Calculated properties

When Co5Pd (P4/mmm) is calculated with r2SCAN meta-GGA, the density of states within about 0.2 eV of the Fermi energy is 0.750 states/eV per atom, the near-EF spin polarization is -61.76 % and the largest local magnetic moment (spin contribution) is 1.986 μB.
We ran r2SCAN meta-GGA on ScZrCoSi2 (C2/m) and found that its density of states within about 0.2 eV of the Fermi energy is 0.492 states/eV per atom.
When a (0001) film of NbNi3 (around 13 Å in thickness) is calculated with HSE06 hybrid DFT, the density of states within about 0.2 eV of the Fermi energy is 0.301 states/eV per atom.
We ran HSE06 hybrid DFT on FeCo5Zn2 (I4/mmm) and found that its density of states within about 0.2 eV of the Fermi energy is 0.325 states/eV per atom, its near-EF spin polarization is -31.57 % and its largest local magnetic moment (spin contribution) is 3.171 μB.
When a (010)-oriented surface of Rh5Si3 (Pbam) (15.2-Å-thick slab) is calculated with WC, the density of states within about 0.2 eV of the Fermi energy is 0.572 states/eV per atom.
When the (001) surface of MoRh2 (Pnma) (16.4 Å film) is calculated with HISS, the density of states within about 0.2 eV of the Fermi energy is 0.449 states/eV per atom.
When a (001)-oriented surface of Ru2O5 (C2/m) (9.7-Å-thick slab) is calculated with DFT-LDA, the density of states within about 0.2 eV of the Fermi energy is 0.628 states/eV per atom.
When a (110)-oriented surface of MgTaPt2 (P4/mmm) (12.1-Å-thick slab) is calculated with DFT (PBEsol), the density of states within about 0.2 eV of the Fermi energy is 0.613 states/eV per atom.
We ran vdW-DF3-opt2 on a (11-20)-oriented surface of ScNbC2 (P6_3/mmc) (8.0-Å-thick slab) and found that its density of states within about 0.2 eV of the Fermi energy is 0.524 states/eV per atom.
When LaAgZn2 (Fm-3m) is calculated with DFT (PBEsol), the density of states within about 0.2 eV of the Fermi energy is 0.397 states/eV per atom and the ⟨vF⟩ is 4.816 10⁵ m/s.
When a (010) film of Sc2ZrNiAu2Al3 (~12 Å thick ({10-10} of the parent hexagonal lattice), outermost Au replaced by Ag) is calculated with DFT (PBEsol), the density of states within about 0.2 eV of the Fermi energy is 0.779 states/eV per atom.
We ran HSE06 hybrid DFT on a (100) film of BaRhPdSb2 (~9 Å thick, indexed on the ordered crystal's axes) and found that its density of states within about 0.2 eV of the Fermi energy is 0.533 states/eV per atom.
When Ba2Pt6AlP (R-3m) is calculated with HSE06 hybrid DFT, the density of states within about 0.2 eV of the Fermi energy is 0.284 states/eV per atom.
We ran SOGGA on a (010)-oriented surface of InGeTe3 (P2_1/m) (10.6-Å-thick slab) and found that its density of states within about 0.2 eV of the Fermi energy is 0.404 states/eV per atom.
We ran r2SCAN+SOC on a (001)-oriented surface of SrPt2Zn4 (P4_2/mnm) (10.3-Å-thick slab) and found that its density of states within about 0.2 eV of the Fermi energy is 0.301 states/eV per atom.
We ran HISS on HfPd4In3 (I4/mmm) and found that its density of states within about 0.2 eV of the Fermi energy is 0.198 states/eV per atom.